{"formula": "RbCoF₄", "sg": "#14", "xc": "r2SCAN+U", "crystal density [g/cc]": 4.08, "energy relative to the most stable decomposition products [meV/atom]": 11}
{"formula": "NaAlSn2", "sg": "I-42d", "xc": "PBE", "net spin moment [μ_B/atom]": 0.0}
{"formula": "RuO(SeO₃)", "sg": "#12", "xc": "HSE06", "calculated smallest valence-to-conduction band separation at the same k-point [eV]": 2.28}
{"formula": "Li₂CoO₃", "sg": "#12", "xc": "r2SCAN+U+rVV10", "net spin moment [μ_B/atom]": 0.0}
{"formula": "Na₂LiSn", "sg": "#216", "xc": "derived from the RPA on formation and cohesion (on PBEsol's orbitals)", "ΔEf per Na atom (RPA) [eV]": -0.44}
{"formula": "Na₁₀Hg₂O₇", "sg": "#42", "xc": "r2SCAN", "net spin moment [μ_B/atom]": 0.0}
{"formula": "Ba₅MoSi₂O₁₂", "sg": "#5", "xc": "HSE06", "calculated band gap Eg [eV]": 4.0}
{"formula": "CoSiAs₂O₆", "sg": "#46", "xc": "r2SCAN+U", "remark": "the magnetic order is undecided", "net spin moment [μ_B/atom]": 0.3}